DFT results

According to LAK, Pb$_{2}$Sb$_{2}$O$_{5}$ [P$\bar{3}$m1] (remark: doubtful: the gap is so narrow that the bands may be inverted) has an electron effective mass of 0.42 electron masses.
At the DFT-PBEsol level, NbGaC$_{2}$ [P6$_{3}$mc] (+1.5% biaxial strain parallel to (11$\bar{2}$0)) (remark: doubtful: the gap is so narrow that the bands may be inverted) shows an electron effective mass of 0.34 electron masses.
At the DFT-PBEsol level, BaCaTi2O6 [Fm-3m, No. 225] shows an electron effective mass of 0.54 electron masses.
According to DFT-PBE, MgScS2I [I-4m2] has an electron effective mass of 0.97 electron masses.
At the GLLB-SC level, 4H-silicon carbide (-0.8% biaxial strain parallel to (0001)) shows an electron effective mass of 0.36 electron masses. When unstrained SiC (4H, P63mc) is measured, the electron mass is 0.36 m_e (300 K).
According to DFT-r2SCAN, SnSi$_{3}$O$_{8}$ [P3m1] has an electron effective mass of 0.79 electron masses.
At the DFT-PBE level, ScAl3O6 [R3] shows an electron effective mass of 2.54 electron masses.
According to DFT-r2SCAN, orthorhombic strontium zirconate [Pnma] (-1% uniaxial strain parallel to [010]) has an electron effective mass of 0.69 electron masses.
At the LAK level, GaY$_{7}$N$_{8}$ [P$\bar{6}$m2] (remark: doubtful) shows an electron effective mass of 0.54 electron masses.
According to DFT-r2SCAN, ZrHfSe$_{4}$ [P2$_{1}$/m] (-3% uniaxial strain parallel to [100]) has an electron effective mass of 0.42 electron masses.
At the DFT-PBE level, Ge2STe [Pm] (+1.6% biaxial strain in the (100) plane) shows an electron effective mass of 0.27 electron masses.
At the optB86b-vdW level, AlSc$_{2}$YN$_{4}$ [R3m] (remark: doubtful: the gap is so narrow that the bands may be inverted) shows an electron effective mass of 0.26 electron masses.